Relaxed structures from a DFT study of interstitial H at the Ga core of the Frank partial of vacancy type in GaAs (F-43m)

They can include metastable forms and reference structures, such as a clean host or a free molecule. Learned potentials proposed many of the starting structures, and made any amorphous part.

The defect in the dipole's cell (As308Ga308H, charge +1), relaxed in r2SCAN:
617
Lattice="21.3215 -21.2769 -1.8854 20.0624 21.2769 1.9412 0 0 16.0337" pbc="T T T"
As 23.967 -11.875 0.05
Ga 26.285 -11.047 0.03
As 26.284 -8.589 0.034
Ga 28.528 -7.627 0.017
As 33.065 -7.501 0.039
Ga 7.863 -6.634 0.043
As 28.5 -5.217 0.026
Ga 24.01 -4.543 0.041
As 7.914 -4.166 0.032
Ga 10.278 -3.612 -0.032
Ga 3.355 -2.954 0.031
Ga 37.662 -2.85 0.046
As 24.107 -2.109 0.038
Ga 29.546 -1.698 0.002
Ga 26.365 -1.217 0.03
As 3.495 -0.47 0.041
As 19.11 -18.336 0.094
Ga 21.497 -17.575 0.095
As 21.583 -15.113 0.073
Ga 23.941 -14.338 0.06
Ga 16.948 -14.085 0.08
As 17.002 -11.623 0.071
Ga 19.348 -10.941 0.065
Ga 12.427 -10.39 0.078
As 19.38 -8.493 0.062
As 12.445 -7.938 0.089
Ga 21.702 -7.751 0.053
Ga 14.814 -7.383 0.059
Ga 35.286 -6.353 0.077
As 21.711 -5.307 0.053
As 14.849 -4.953 0.061
Ga 17.195 -4.326 0.066
Ga 30.538 -3.893 0.074
As 35.308 -3.803 0.107
As 17.252 -1.909 0.089
Ga 19.565 -1.172 0.068
Ga 12.706 -0.595 0.094
As 37.721 -0.349 0.05
Ga 35.423 0.61 0.14
Ga 14.96 2.111 0.217
As 12.605 1.736 0.872
Ga 9.473 7.547 1.787
As 7.357 6.175 1.938
As 14.095 7.641 1.924
As 9.529 10.005 1.877
Ga 11.687 11.288 1.919
Ga 27.459 -14.297 2.035
As 27.471 -11.795 2.04
Ga 29.684 -10.64 2.015
As 29.755 -8.175 2.034
Ga 25.147 -7.769 2.042
Ga 31.888 -6.817 2.044
As 25.149 -5.317 2.043
Ga 27.404 -4.388 2.03
As 4.503 -3.833 2.033
Ga 6.893 -3.163 2.034
As 27.742 -1.957 2.023
Ga 23 -1.247 2.048
As 7.171 -0.652 2.022
As 34.062 -0.297 2.042
Ga 4.813 0.318 2.021
Ga 31.87 1.017 2.032
As 22.992 1.18 2.045
Ga 25.295 1.96 2.036
As 4.968 2.818 2.01
As 32.155 3.498 2.018
Ga 7.376 3.6 2.018
Ga 34.536 4.07 2.043
As 25.299 4.366 2.024
As 18.541 4.519 2.043
Ga 27.641 4.938 2.023
Ga 20.826 5.302 2.026
As 34.649 6.547 2.019
As 27.721 7.37 2.006
As 20.845 7.741 1.993
Ga 30.096 7.886 2.014
Ga 23.158 8.482 1.997
Ga 16.34 8.567 1.963
As 30.12 10.339 2.001
As 23.186 10.925 1.982
As 16.31 11.009 1.952
Ga 25.524 11.61 1.989
Ga 18.613 11.857 1.964
As 25.56 14.057 1.978
As 18.638 14.316 1.956
Ga 20.978 15.103 1.965
As 21.044 17.564 1.96
As 22.68 -18.405 2.103
Ga 17.938 -17.482 2.095
As 25.117 -15.149 2.067
As 18.061 -15.004 2.081
Ga 20.424 -14.273 2.078
As 20.478 -11.81 2.068
As 13.545 -11.32 2.073
Ga 22.814 -11.044 2.057
Ga 15.898 -10.705 2.075
As 22.839 -8.587 2.054
As 15.923 -8.257 2.074
As 8.956 -7.557 2.055
Ga 18.271 -7.617 2.067
Ga 11.306 -6.954 2.063
As 18.298 -5.182 2.071
As 11.324 -4.472 2.069
Ga 20.611 -4.452 2.06
As 31.886 -4.298 2.052
Ga 13.734 -4.111 2.066
Ga 34.025 -2.94 2.062
As 20.695 -2.017 2.062
As 13.711 -1.718 2.075
Ga 16.089 -1.077 2.081
Ga 38.963 0.461 2.058
As 16.261 1.313 2.093
Ga 18.527 2.091 2.062
Ga 13.997 5.248 2.126
As 11.573 4.732 2.533
As 12.749 1.495 3.386
As 10.85 6.866 3.663
Ga 12.899 8.255 3.909
As 12.895 10.686 3.931
As 19.973 20.877 3.95
Ga 26.274 -11.044 4.045
As 26.281 -8.584 4.047
As 12.447 -7.925 4.044
Ga 28.511 -7.588 4.03
As 33.074 -7.485 4.045
As 28.497 -5.189 4.038
Ga 30.548 -3.881 4.05
As 35.279 -3.74 4.048
Ga 3.352 -2.958 4.028
Ga 29.546 -1.695 4.016
Ga 26.376 -1.226 4.044
As 3.501 -0.475 4.001
Ga 1.166 0.399 3.998
As 30.537 0.504 4.038
Ga 35.362 0.523 4.044
As 26.404 1.154 4.044
Ga 15.046 2.105 4.028
As 8.554 2.61 4.045
As 35.615 3.057 4.034
Ga 3.75 3.651 3.996
As 28.735 4.126 4.043
As 21.916 4.453 4.037
Ga 31.119 4.494 4.039
Ga 24.22 5.196 4.044
Ga 17.434 5.339 4.046
As 31.208 6.951 4.018
Ga 33.569 7.502 4.025
As 24.27 7.626 4.001
As 17.441 7.771 3.988
Ga 26.608 8.284 3.988
Ga 19.735 8.582 3.998
As 26.639 10.717 3.987
As 19.748 11.032 3.976
Ga 29.012 11.263 4.002
Ga 15.136 11.735 3.96
Ga 22.074 11.797 3.983
As 15.161 14.212 3.967
As 22.118 14.254 3.973
Ga 24.472 14.972 3.983
Ga 17.471 15.122 3.957
As 17.499 17.596 3.95
Ga 19.873 18.4 3.958
As 19.106 -18.338 4.101
Ga 21.495 -17.579 4.106
As 21.58 -15.117 4.084
Ga 23.937 -14.341 4.074
Ga 16.942 -14.097 4.082
As 23.96 -11.877 4.063
As 17 -11.634 4.074
Ga 19.347 -10.945 4.072
Ga 12.432 -10.376 4.059
As 19.38 -8.497 4.069
Ga 21.703 -7.754 4.06
Ga 14.813 -7.362 4.084
Ga 7.855 -6.629 4.059
Ga 35.268 -6.275 4.06
As 21.713 -5.309 4.061
As 14.84 -4.927 4.093
Ga 24.013 -4.545 4.05
Ga 17.191 -4.322 4.076
As 7.899 -4.158 4.063
Ga 37.636 -2.845 4.064
As 24.114 -2.112 4.052
As 17.252 -1.905 4.066
Ga 19.566 -1.167 4.056
Ga 12.712 -0.789 4.135
As 37.709 -0.349 4.053
Ga 8.247 0.11 4.147
As 19.566 1.262 4.091
Ga 21.863 2.019 4.05
As 15.174 4.497 4.087
Ga 10.268 -3.637 4.176
Ga 11.029 3.084 4.251
As 10.354 -1.22 4.815
Ga 28.615 1.836 4.799
Ga 9.559 7.313 5.786
As 9.597 9.864 5.833
As 7.347 6.141 5.901
As 13.998 7.509 5.941
Ga 11.684 11.291 5.927
Ga 27.493 -14.316 6.047
As 27.487 -11.809 6.036
Ga 29.715 -10.678 5.957
As 29.772 -8.197 6.004
Ga 31.886 -6.796 6.038
Ga 27.408 -4.38 6.046
As 31.891 -4.279 6.046
As 4.466 -3.848 6.042
As 27.756 -1.951 6.045
As 34.123 -0.335 6.048
Ga 4.666 0.339 6.03
Ga 31.934 0.884 6.039
Ga 25.226 1.915 6.039
As 4.952 2.82 5.999
As 32.151 3.423 6.029
Ga 7.376 3.595 6.017
Ga 34.523 4.034 6.034
As 25.343 4.344 6.028
Ga 27.67 5.07 6.024
Ga 20.809 5.291 6.042
As 34.646 6.521 6.025
As 27.707 7.466 6.012
As 20.858 7.733 5.998
Ga 30.101 7.896 6.015
Ga 16.253 8.498 5.984
Ga 23.167 8.484 6.003
As 30.129 10.348 6.007
As 23.187 10.925 5.989
As 16.288 10.962 5.97
Ga 25.53 11.591 5.996
Ga 18.593 11.838 5.976
As 25.559 14.043 5.99
As 18.626 14.303 5.966
Ga 20.969 15.096 5.973
As 21.039 17.559 5.963
As 22.692 -18.404 6.113
Ga 17.935 -17.48 6.1
As 25.136 -15.149 6.074
As 18.059 -15.002 6.088
Ga 20.42 -14.271 6.085
As 20.477 -11.809 6.076
As 13.534 -11.299 6.075
Ga 22.811 -11.041 6.066
Ga 15.897 -10.719 6.077
As 22.84 -8.583 6.064
As 15.924 -8.277 6.075
Ga 25.147 -7.763 6.051
As 8.97 -7.564 6.06
Ga 18.268 -7.622 6.074
Ga 11.356 -7.083 6.077
As 25.152 -5.312 6.054
As 18.293 -5.189 6.076
As 11.41 -4.657 6.083
Ga 20.605 -4.458 6.065
Ga 13.746 -4.007 6.101
Ga 6.834 -3.164 6.064
Ga 34.065 -2.952 6.054
As 20.67 -2.025 6.067
As 13.859 -1.565 6.143
Ga 22.981 -1.257 6.055
Ga 16.21 -1.035 6.087
As 6.923 -0.636 6.084
Ga 38.963 0.459 6.059
As 22.949 1.168 6.051
As 16.061 1.366 6.134
Ga 18.392 2.105 6.079
As 18.512 4.53 6.069
Ga 13.9 5.061 6.074
As 12.109 3.42 6.383
As 10.384 -1.183 7.341
Ga 28.616 1.838 7.273
As 10.706 6.849 7.842
Ga 12.832 8.185 7.935
As 12.876 10.648 7.935
Ga 26.287 -11.044 8.044
As 26.29 -8.586 8.048
Ga 28.535 -7.621 8.021
As 33.069 -7.472 8.045
As 28.511 -5.211 8.039
As 7.914 -4.166 8.048
Ga 30.55 -3.884 8.043
Ga 10.278 -3.612 7.985
Ga 3.352 -2.954 8.047
Ga 26.373 -1.221 8.04
Ga 8.334 0.206 7.963
Ga 1.164 0.401 8.033
As 30.535 0.505 8.037
As 26.405 1.159 8.035
As 8.584 2.817 8.045
As 35.615 3.054 8.036
Ga 3.771 3.653 8.004
As 28.734 4.132 8.012
As 21.924 4.45 8.039
Ga 31.12 4.496 8.015
Ga 24.225 5.195 8.013
As 31.208 6.953 8.016
Ga 33.565 7.516 8.017
As 24.268 7.625 8.012
As 17.453 7.767 7.981
Ga 26.606 8.281 8.031
Ga 19.743 8.58 7.992
As 26.636 10.713 8.011
As 19.75 11.028 7.981
Ga 29.006 11.26 8.007
Ga 15.109 11.745 7.957
Ga 22.073 11.793 7.99
As 15.14 14.236 7.952
As 22.109 14.247 7.98
Ga 24.459 14.961 7.987
Ga 17.46 15.125 7.964
As 17.5 17.599 7.955
Ga 19.876 18.404 7.965
As 19.993 20.882 7.956
As 19.11 -18.335 8.104
Ga 21.498 -17.574 8.108
As 21.584 -15.112 8.088
Ga 23.941 -14.336 8.075
Ga 16.948 -14.085 8.089
As 23.969 -11.874 8.065
As 17.002 -11.623 8.085
Ga 19.348 -10.941 8.08
Ga 12.427 -10.39 8.093
As 19.38 -8.493 8.078
As 12.445 -7.938 8.106
Ga 21.701 -7.751 8.068
Ga 14.814 -7.383 8.075
Ga 7.863 -6.634 8.059
Ga 35.267 -6.273 8.065
As 21.71 -5.306 8.069
As 14.849 -4.953 8.077
Ga 24.009 -4.543 8.056
Ga 17.195 -4.326 8.083
As 35.279 -3.739 8.068
Ga 37.637 -2.846 8.071
As 24.112 -2.109 8.057
As 17.252 -1.909 8.105
Ga 29.548 -1.696 8.053
Ga 19.566 -1.173 8.084
Ga 12.706 -0.594 8.112
As 3.496 -0.47 8.058
As 37.71 -0.35 8.065
Ga 35.362 0.522 8.053
As 19.572 1.256 8.053
Ga 21.867 2.017 8.055
As 15.116 4.511 8.116
Ga 17.391 5.338 8.079
Ga 14.96 2.109 8.234
Ga 10.731 4.341 8.158
As 12.604 1.736 8.889
Ga 9.473 7.555 9.8
As 14.097 7.64 9.937
As 9.532 10.015 9.891
Ga 11.685 11.313 9.926
Ga 29.685 -10.641 10.03
As 29.756 -8.175 10.044
Ga 27.405 -4.388 10.039
As 31.887 -4.298 10.044
As 4.503 -3.833 10.048
Ga 6.893 -3.164 10.05
Ga 34.025 -2.939 10.048
As 7.171 -0.652 10.039
Ga 4.813 0.318 10.037
Ga 31.87 1.017 10.043
Ga 25.295 1.96 10.045
As 4.968 2.819 10.026
As 32.155 3.498 10.039
Ga 7.376 3.603 10.034
Ga 34.536 4.071 10.019
As 25.299 4.366 10.038
Ga 27.641 4.938 10.033
Ga 20.827 5.302 10.042
As 7.358 6.178 9.954
As 34.649 6.547 10.022
As 27.721 7.37 10.02
As 20.846 7.741 10.009
Ga 30.096 7.886 10.016
Ga 23.159 8.482 10.013
Ga 16.341 8.567 9.976
As 30.12 10.338 10.012
As 23.186 10.926 9.999
As 16.312 11.009 9.959
Ga 25.525 11.61 10.005
Ga 18.614 11.861 9.98
As 25.56 14.057 9.994
As 18.636 14.319 9.97
Ga 20.976 15.104 9.982
As 21.041 17.564 9.974
As 22.68 -18.403 10.118
Ga 17.96 -17.456 10.103
As 25.117 -15.148 10.082
As 18.07 -14.986 10.095
Ga 20.432 -14.263 10.093
Ga 27.459 -14.297 10.05
As 20.482 -11.804 10.083
As 27.471 -11.795 10.055
As 13.547 -11.319 10.087
Ga 22.818 -11.04 10.072
Ga 15.9 -10.704 10.089
As 22.841 -8.584 10.069
As 15.924 -8.256 10.09
Ga 25.149 -7.768 10.053
As 8.957 -7.557 10.071
Ga 18.271 -7.617 10.083
Ga 11.307 -6.955 10.08
Ga 31.888 -6.817 10.053
As 25.15 -5.316 10.057
As 18.298 -5.182 10.088
As 11.324 -4.473 10.086
Ga 20.611 -4.452 10.076
Ga 13.734 -4.111 10.083
As 20.695 -2.016 10.078
As 27.743 -1.957 10.053
As 13.711 -1.718 10.091
Ga 23 -1.247 10.063
Ga 16.089 -1.078 10.097
As 34.063 -0.295 10.054
Ga 38.963 0.461 10.06
As 22.992 1.18 10.06
As 16.262 1.312 10.109
Ga 18.527 2.09 10.078
As 18.542 4.518 10.06
Ga 13.997 5.247 10.141
As 11.573 4.733 10.549
As 12.749 1.496 11.403
As 10.85 6.868 11.675
Ga 12.9 8.256 11.919
As 12.894 10.687 11.933
As 15.161 14.214 11.937
Ga 28.505 -7.593 12.034
Ga 35.286 -6.352 12.05
Ga 30.538 -3.89 12.019
As 35.308 -3.8 12.01
Ga 3.355 -2.958 12.044
As 3.501 -0.474 12.017
Ga 1.165 0.401 12.011
As 30.523 0.513 12.047
Ga 35.422 0.615 11.955
Ga 15.046 2.105 12.044
As 35.634 3.118 12.024
Ga 3.751 3.652 12.012
Ga 31.107 4.526 12.037
As 31.205 6.972 12.027
Ga 33.572 7.502 12.032
As 24.271 7.626 12.018
As 17.441 7.771 12.002
Ga 26.608 8.285 12.003
Ga 19.736 8.582 12.014
As 26.639 10.717 12.003
As 19.749 11.031 11.991
Ga 29.012 11.262 12.015
Ga 15.136 11.736 11.961
Ga 22.074 11.797 12
As 22.118 14.254 11.989
Ga 24.472 14.971 12
Ga 17.47 15.123 11.973
As 17.499 17.596 11.963
Ga 19.873 18.401 11.974
As 19.973 20.877 11.964
As 19.106 -18.325 12.118
Ga 21.499 -17.576 12.123
As 21.582 -15.113 12.101
Ga 23.939 -14.341 12.09
Ga 16.95 -14.088 12.099
As 23.96 -11.877 12.079
As 17.003 -11.627 12.091
Ga 26.274 -11.046 12.059
Ga 19.35 -10.942 12.089
Ga 12.434 -10.378 12.076
As 26.276 -8.586 12.061
As 19.382 -8.494 12.086
As 12.448 -7.926 12.061
Ga 21.705 -7.752 12.076
As 33.07 -7.513 12.052
Ga 14.813 -7.362 12.101
Ga 7.856 -6.63 12.075
As 21.714 -5.308 12.077
As 28.488 -5.194 12.051
As 14.84 -4.927 12.11
Ga 24.014 -4.545 12.065
Ga 17.191 -4.323 12.093
As 7.899 -4.159 12.079
Ga 37.661 -2.848 12.089
As 24.109 -2.111 12.07
As 17.252 -1.905 12.083
Ga 29.545 -1.696 12.069
Ga 19.565 -1.167 12.073
Ga 26.368 -1.223 12.052
As 37.719 -0.346 12.068
As 26.393 1.156 12.061
As 19.565 1.262 12.108
Ga 21.862 2.02 12.065
As 8.554 2.61 12.061
As 28.729 4.131 12.057
As 15.173 4.497 12.103
As 21.916 4.453 12.053
Ga 24.22 5.197 12.059
Ga 17.434 5.338 12.061
Ga 10.268 -3.637 12.192
Ga 12.711 -0.788 12.151
Ga 8.247 0.11 12.164
Ga 11.028 3.085 12.267
As 10.354 -1.22 12.832
Ga 28.6 1.842 12.814
Ga 9.56 7.303 13.801
As 9.595 9.852 13.846
As 7.345 6.138 13.916
Ga 11.687 11.266 13.935
Ga 29.706 -10.71 13.973
As 29.73 -8.239 14.02
Ga 4.665 0.338 14.047
As 4.951 2.819 14.016
As 32.137 3.509 14.046
Ga 7.375 3.593 14.033
As 25.341 4.347 14.045
Ga 27.666 5.075 14.042
As 34.651 6.536 14.042
As 13.996 7.509 13.954
As 27.706 7.47 14.029
As 20.858 7.733 14.015
Ga 30.099 7.905 14.032
Ga 16.251 8.499 13.996
Ga 23.168 8.483 14.02
As 30.129 10.353 14.024
As 23.187 10.925 14.006
As 16.286 10.963 13.976
Ga 25.53 11.59 14.013
Ga 18.592 11.834 13.991
As 25.56 14.043 14.007
As 18.628 14.3 13.979
Ga 20.971 15.095 13.989
As 21.043 17.559 13.978
As 22.69 -18.403 14.131
Ga 17.957 -17.455 14.126
As 25.133 -15.152 14.092
As 18.067 -14.985 14.108
Ga 20.428 -14.263 14.103
Ga 27.49 -14.325 14.064
As 20.48 -11.803 14.094
As 27.478 -11.821 14.053
As 13.536 -11.299 14.094
Ga 22.814 -11.038 14.084
Ga 15.899 -10.717 14.096
As 22.84 -8.581 14.081
As 15.925 -8.275 14.093
Ga 25.148 -7.763 14.068
As 8.971 -7.564 14.078
Ga 18.27 -7.622 14.091
Ga 11.356 -7.084 14.093
Ga 31.85 -6.921 14.056
As 25.151 -5.312 14.07
As 18.294 -5.189 14.094
As 11.41 -4.658 14.1
Ga 20.606 -4.458 14.082
Ga 27.407 -4.381 14.063
As 31.781 -4.424 14.063
Ga 13.746 -4.008 14.117
As 4.467 -3.848 14.058
Ga 34.076 -3.634 14.074
Ga 6.835 -3.165 14.081
As 20.667 -2.025 14.084
As 27.747 -1.95 14.062
H 33.956 -1.397 14.058
Ga 22.976 -1.257 14.072
Ga 16.209 -1.035 14.104
As 6.923 -0.636 14.1
As 34.172 0.129 14.063
Ga 38.967 0.473 14.075
Ga 31.843 1.026 14.055
As 22.943 1.169 14.068
Ga 25.217 1.918 14.056
Ga 18.392 2.106 14.096
Ga 34.532 4.054 14.051
As 18.511 4.531 14.086
Ga 13.898 5.061 14.089
Ga 20.809 5.291 14.058
As 13.859 -1.565 14.159
As 16.061 1.366 14.151
As 12.11 3.416 14.399
Ga 28.6 1.844 15.291
As 10.384 -1.184 15.358
As 10.706 6.843 15.859
Ga 8.334 0.205 15.98
Ga 3.769 3.65 16.021
As 28.728 4.137 16.031
Ga 24.225 5.196 16.032
As 31.205 6.974 16.041
Ga 33.568 7.516 16.043
As 24.268 7.625 16.03
As 17.45 7.77 15.998
Ga 12.832 8.177 15.952
Ga 19.742 8.579 16.008
As 12.875 10.639 15.952
As 26.636 10.713 16.029
As 19.749 11.027 15.997
Ga 29.006 11.259 16.027
Ga 15.112 11.724 15.974
Ga 22.073 11.792 16.007
As 15.148 14.214 15.968
As 22.11 14.247 15.997
Ga 24.459 14.961 16.004
Ga 17.467 15.112 15.98
As 17.515 17.591 15.972
Ga 19.89 18.407 15.981
As 19.993 20.885 15.972
Ga 1.163 0.402 16.052
As 30.523 0.512 16.062
As 26.394 1.161 16.052
As 19.571 1.257 16.07
Ga 21.866 2.017 16.074
As 8.584 2.815 16.061
As 35.634 3.113 16.078
As 15.115 4.513 16.132
As 21.923 4.451 16.057
Ga 31.108 4.528 16.051
Ga 17.39 5.341 16.096
Ga 26.606 8.282 16.051
Ga 10.732 4.336 16.175
